Computed values

* GeV₃C₃Sn in No. 38: PET-MAD-S 1.6 (machine-learned potential) formation energy 0.34 eV atom⁻¹
* Co2B in I4/mcm: WC (remark: doubtful: it includes the strain energy of another functional's geometry) formation energy -0.29 eV atom⁻¹